DFT results

r2SCAN+U predicts that Fe₂O₄Y in P2₁/m has a mean atomic volume of 12.6 Å³/atom. GGA-PBE gives B₂RhTa₂ in P4/mnc a net spin moment of 0.00 μB/atom. r²SCAN gives Co₆Ni₁₆Y₆Zn in Fm3̄m a mean atomic volume of 14.1 Å³/atom. r²SCAN predicts that FePTh in I4₁md has a mean atomic volume of 18.8 Å³/atom. r2SCAN+U gives CdGaCrF5 in Pmmm a calculated band gap of 2.54 eV. PBEsol+DMFT at 600 K predicts that spinel ZnCr2S4 in Fd-3m (double counting: following, kelvin: 600) has a proportion of states on the magnetic ions at that gap's poorer edge of 62 %. r²SCAN predicts that lautite (AsCuS) has a calculated density of 4.90 g/cc, a decomposition energy ΔE_d (compound minus competing phases) of -14 meV/atom and a cohesive energy of 3.47 eV/atom. Experiment gives AsCuS (lautite, Pna21) a density of 4.9 g/cm³ (measured). PBEsol+DMFT at 600 K with a fixed double counting, paramagnetic gives CaCu5-type Co₅La (double counting: fixed, kelvin: 600) an energy gap from paramagnetic DMFT of 0.0 eV, a m*/m_band (DMFT) of 2.5, a Sommerfeld coefficient γ per formula unit from DMFT of 107.5 mJ/(mol K²), a largest long-lived local moment along one axis in paramagnetic DMFT of 0.9 Bohr magnetons and a largest single-axis instantaneous local moment from dynamical mean-field theory of 1.64 Bohr magnetons.